compound, space group, system, functional, "lowest static phonon frequency in the supercell at 300 K (SCPH, machine-learned potential) [cm⁻¹]", "static frequency of the softest cell-doubling mode at 300 K (SCPH, machine-learned potential) [cm⁻¹]", "anharmonicity measure σ^A at 300 K (SCPH, MLIP)", vibrational contribution to the free energy at 300 K by SCPH with a machine-learned force field (MLFF) [meV atom⁻¹], temperature above which the structure is dynamically stable by SCPH with a machine-learning interatomic potential [K]
RbScSi, P4/nmm, temperature: 300, "PET-OMAD, anharmonic (SCPH), on a structure that the potential relaxed and DFT didn't", 28, 28, 0.22, -35.8, 0.0